Calculated properties

When an O–Pt defect pair (O_i–Pt_Si) in diamond cubic Si (charge -1, spin 1/2, about Cs symmetry, nucleus: Pt with 4 Si at 2.29 to 2.34 Å, part of the defect and with the most spin) is calculated with HSE06 (remark: transition-metal guests' couplings missed their lab check; sensitive to the k-mesh; rough, as it's sensitive to the k-mesh; the orbital term is left out, and may be large), the anisotropic ¹⁹⁵Pt hyperfine coupling constant b (A∥ = a + 2b) is 279 MHz.

When Si-site Pt (Pt_Si) in β-Si3N4 (P63/m, hexagonal) (charge -3, spin 1/2, about C1 symmetry, nucleus: Pt with 4 N at 2.00 to 2.28 Å and 1 Si at 2.30 Å, part of the defect and with the most spin) is calculated with r2SCAN on HSE06 geometries (remark: transition-metal guests' couplings missed their lab check; the orbital term is left out, and may be large; in a test radical the isotropic part was over 25% off the all-electron value), the anisotropic ¹⁹⁵Pt hyperfine coupling constant b (A∥ = a + 2b) is 233 MHz.